Computed values

alpha-quartz SiO2 (P3121), (0001) surface, 9.1 Å film
functional: SevenNet-l3i5 (machine-learned potential)
surface energy: 2.19 J/m2
observed: SiO2 (quartz, P3121): mean surface energy = 0.78 J/m² (powder)

Si2CGe (Pmn21), (100) surface, 8.6 Å film
functional: RPBE
remark: doubtful: it includes the strain energy of another functional's geometry
surface energy: 0.81 J/m2

Na₃VO₄ (100) (I4̄2m), t_film = 12.5 Å
functional: GGA-PBEsol
surface energy: 0.77 J/m2

L10 MnGa (110) (P4/mmm), t_film = 11.5 Å
functional: r²SCAN
remark: doubtful: it includes the strain energy of another functional's geometry
surface energy: 1.22 J/m2

PtNiGeSi (P21/m), (010) surface, 3.5 Å film
functional: GGA-PBEsol
surface energy: 1.32 J/m2

KFe₂As₂ (101) (I4/mmm), t_film = 7.1 Å
functional: PET-OMat-S (machine-learned potential)
surface energy: 0.80 J/m2

FeNiGeSi (P21), (100) surface, 9.1 Å film
functional: SevenNet-0 (machine-learned potential)
surface energy: 0.75 J/m2

KLaTiO4 (P4/nmm), (100) surface, 9.5 Å film
functional: GGA-PBEsol
surface energy: 0.87 J/m2

vacancy-ordered double perovskite Cs₂SnCl₆ (111) (Fm3̄m), t_film = 18.6 Å
functional: MACE-MPA-0 (machine-learned potential)
surface energy: 0.07 J/m2

Ru2Rh (C2/c), (001) surface, 4.2 Å film
functional: r²SCAN
remark: doubtful: it includes the strain energy of another functional's geometry
surface energy: 2.52 J/m2

HfZrTiN₃ (010) (Imm2), t_film = 8.9 Å
functional: rVV10
remark: doubtful: it includes the strain energy of another functional's geometry
surface energy: 1.64 J/m2

rutile SnO₂ (100) (P4₂/mnm), t_film = 4.8 Å
functional: SevenNet-0 (machine-learned potential)
surface energy: 1.03 J/m2

CsSbO2 (C2/c), (001) surface, 4.7 Å film
functional: LAK
remark: doubtful: it includes the strain energy of another functional's geometry
surface energy: 0.27 J/m2

B2 MgAg (Pm-3m), (110) surface, 7.0 Å film
functional: GGA-PBE
remark: doubtful: it includes the strain energy of another functional's geometry
surface energy: 0.84 J/m2

Al₆SbP₂As₃ (101̄0) (P31m), t_film = 12.0 Å
functional: PW91
remark: doubtful: it includes the strain energy of another functional's geometry
surface energy: 0.70 J/m2

Ta₂O₅ (010) (Cmmm), t_film = 19.5 Å
functional: CHGNet 0.3.0 (machine-learned potential)
surface energy: 0.49 J/m2

AuAg (112̄0) (R3̄m), t_film = 8.8 Å
functional: PW91
remark: doubtful: it includes the strain energy of another functional's geometry
surface energy: 0.88 J/m2

β-GaAlO₃ (001), t_film = 5.6 Å
functional: SevenNet-0 (machine-learned potential)
surface energy: 0.74 J/m2

ilmenite-type ZnSnO₃ (0001) (R3̄), t_film = 4.8 Å
functional: PBE+D3(BJ)
remark: doubtful: it includes the strain energy of another functional's geometry
surface energy: 0.66 J/m2

Au₃Cd₂ (001) (C2/m), t_film = 14.2 Å
functional: PBEsol+D3(BJ)
remark: doubtful: it includes the strain energy of another functional's geometry
surface energy: 1.66 J/m2

ordered NbAs₁.₅P₀.₅ (010) (Cm), t_film = 10.0 Å
functional: r2SCAN+D3(BJ)
surface energy: 2.04 J/m2

ordered Mg₀.₅Zn₀.₅O (010) (Pmc2₁), t_film = 22.4 Å
functional: GGA-PBEsol
surface energy: 1.31 J/m2

C11b WSi₂ (001), t_film = 11.8 Å
functional: GGA-PBE
surface energy: 2.49 J/m2

MgAg2Cd (Fm-3m), (110) surface, 7.0 Å film
functional: r²SCAN
remark: doubtful: it includes the strain energy of another functional's geometry
surface energy: 0.87 J/m2